Simulation summary

## Na2CuH3 in Cmce
r2SCAN meta-GGA results
volume: 12 Å³ per atom

## YScCr₂O₈ in F222
r²SCAN+U results
mean Bader charge (Y): 2.30 e
mean Bader charge (Sc): 2.18 e
mean Bader charge (Cr): 2.11 e
mean Bader charge (O): -1.09 e